Formula  Case  Functional  Remark  ΔBE(Ga 2p) relative to the Ga mean in the defect-free film [eV]
low-density amorphous structure of InGaZnO$_{4}$ at 5.24 grams per cubic centimetre  Ga atom (neighbours O at 1.91, 1.92, 1.95 and 2.12 Å; H at 1.57 Å; nearest metal Zn at 2.89 Å; 1.57 Å from the defect) at an O vacancy holding one H (charge -1; as H on metal; the missing O was bonded to 2 Ga and 1 Zn; nearest metals Zn at 1.5 Å, Ga at 1.7 Å, Ga at 2.1 Å, In at 3.3 Å and In at 3.8 Å)  LAK ΔSCF on r²SCAN geometries  not checked against measurements; a learned potential made the glass; metals trap two of the electrons, and in HSE06 such forms are almost never as stable as charge +1; without the cell's charged background, about 0.2 eV higher per unit of positive charge  -0.34
glassy Ga$_{2}$O$_{3}$  Ga atom (neighbours O at 1.87, 1.87 and 1.92 Å; H at 1.56 Å; nearest metal Ga at 2.85 Å; 1.56 Å from the defect) at an O vacancy holding one H (charge -1; as H on metal; the missing O was bonded to 3 Ga; nearest metals Ga at 1.5 Å, Ga at 1.7 Å, Ga at 2.2 Å, Ga at 2.9 Å and Ga at 3.4 Å)  LAK ΔSCF on r²SCAN geometries  not checked against measurements; a learned potential made the glass; metals trap two of the electrons, and in HSE06 such forms are almost never as stable as charge +1; includes a lasting rearrangement of the glass; without the cell's charged background, about 0.2 eV higher per unit of positive charge  -0.39
amorphous oxide with a metal composition of In:Ga:Zn = 2:3:1  Ga atom (with a share of the trapped electrons; neighbours O at 1.89, 1.93 and 1.98 Å; nearest metal Ga at 2.59 Å; 1.46 Å from the defect) at an O vacancy (charge 0; the missing O was bonded to 1 In and 2 Ga; nearest metals Ga at 1.5 Å, Ga at 1.5 Å, In at 2.3 Å, Ga at 2.7 Å and Ga at 3.5 Å)  HSE06 ΔSCF on r²SCAN geometries  not checked against measurements; a learned potential made the glass  -0.13
non-crystalline In-Ga oxide of metal composition In:Ga = 3:1  Ga atom (neighbours O at 1.94, 1.95, 1.95 and 1.98 Å; H at 1.66 Å; nearest metal In at 2.96 Å; 1.66 Å from the defect) at an O vacancy holding two H (charge 0; as two H on metals; the missing O was bonded to 2 In and 2 Ga; nearest metals Ga at 2.1 Å, In at 2.1 Å, Ga at 2.2 Å, In at 2.5 Å and Ga at 3.3 Å)  HSE06 ΔSCF on r²SCAN geometries  not checked against measurements; a learned potential made the glass  -0.17
non-crystalline Ga-Zn oxide of metal composition Ga:Zn = 1:2  Ga atom (neighbours O at 1.80, 1.82 and 1.87 Å; H at 1.69 Å; nearest metal Zn at 3.08 Å; 1.69 Å from the defect) at an O vacancy holding two H (charge +2; as one H on metal and a hydroxyl; the missing O was bonded to 2 Ga and 1 Zn; nearest metals Ga at 1.8 Å, Ga at 1.9 Å, Zn at 2.3 Å, Zn at 2.7 Å and Zn at 3.6 Å)  LAK ΔSCF on r²SCAN geometries  not checked against measurements; a learned potential made the glass; without the cell's charged background, about 0.2 eV higher per unit of positive charge  0.97
amorphous In-Ga-Zn oxide (In:Ga:Zn = 4:2:3)  Ga atom (with a share of the trapped electrons; neighbours O at 1.84, 1.90 and 2.01 Å; nearest metal Zn at 2.54 Å; 1.53 Å from the defect) at an O vacancy (charge 0; the missing O was bonded to 1 In, 1 Ga and 1 Zn; nearest metals Ga at 1.5 Å, Zn at 1.6 Å, In at 2.1 Å, In at 3.2 Å and In at 3.4 Å)  r²SCAN ΔSCF  not checked against measurements; a learned potential made the glass  -0.21
non-crystalline Ga-Zn oxide of metal composition Ga:Zn = 5:1  Ga atom (with a share of the trapped electrons; neighbours O at 1.85 and 1.92 Å; H at 1.63 Å; nearest metal Ga at 2.48 Å; 1.35 Å from the defect) at an O vacancy holding one H (charge -1; as H on metal; the missing O was bonded to 3 Ga; nearest metals Ga at 1.3 Å, Ga at 2.0 Å, Ga at 2.4 Å, Ga at 3.0 Å and Ga at 3.5 Å)  r²SCAN ΔSCF  not checked against measurements; a learned potential made the glass; metals trap two of the electrons, and in HSE06 such forms are almost never as stable as charge +1; without the cell's charged background, about 0.2 eV higher per unit of positive charge  -0.70
amorphous oxide with a metal composition of In:Ga:Zn = 1:3:2  Ga atom (with a share of the trapped electrons; neighbours O at 1.89, 1.90 and 1.99 Å; nearest metal Ga at 2.45 Å; 3.46 Å from the defect) at interstitial H (charge -1; as a hydroxyl; nearest metals Ga at 2.4 Å, Zn at 2.7 Å, Ga at 2.9 Å, In at 3.1 Å and In at 3.2 Å)  LAK ΔSCF on r²SCAN geometries  not checked against measurements; a learned potential made the glass; metals trap two of the electrons, and in HSE06 such forms are almost never as stable as charge +1; includes a lasting rearrangement of the glass; without the cell's charged background, about 0.2 eV higher per unit of positive charge  -0.16
amorphous In-Ga-Zn oxide (In:Ga:Zn = 1:2:1)  Ga atom (neighbours O at 1.82, 1.85, 1.89 and 2.02 Å; nearest metal Ga at 2.80 Å; 2.25 Å from the defect) at an O vacancy (charge +2; the missing O was bonded to 2 Ga and 1 Zn; nearest metals Zn at 2.2 Å, Ga at 2.3 Å, Ga at 2.6 Å, Zn at 3.3 Å and Zn at 3.5 Å)  LAK ΔSCF on r²SCAN geometries  not checked against measurements; a learned potential made the glass; without the cell's charged background, about 0.2 eV higher per unit of positive charge  1.13
amorphous oxide with a metal composition of In:Ga:Zn = 5:1:3  Ga atom (neighbours O at 1.89, 1.91, 1.98 and 2.11 Å; H at 1.61 Å; nearest metal In at 2.99 Å; 1.61 Å from the defect) at an O vacancy holding one H (charge -1; as H on metal; the missing O was bonded to 1 Ga and 2 Zn; nearest metals In at 1.6 Å, In at 1.8 Å, Zn at 1.9 Å, Zn at 3.5 Å and In at 3.6 Å)  LAK ΔSCF on r²SCAN geometries  not checked against measurements; a learned potential made the glass; it may ionize in a larger cell; metals trap two of the electrons, and in HSE06 such forms are almost never as stable as charge +1; without the cell's charged background, about 0.2 eV higher per unit of positive charge  0.35
amorphous oxide with a metal composition of In:Ga:Zn = 2:1:1  Ga atom (neighbours O at 1.86, 1.87, 1.91, 1.92 and 2.18 Å; nearest metal Zn at 2.85 Å; 2.5 Å from the defect) at interstitial H (charge +1; as a hydroxyl; nearest metals Zn at 2.4 Å, Ga at 2.5 Å, In at 2.6 Å, In at 2.7 Å and In at 2.7 Å)  r²SCAN ΔSCF  not checked against measurements; a learned potential made the glass; without the cell's charged background, about 0.2 eV higher per unit of positive charge  0.07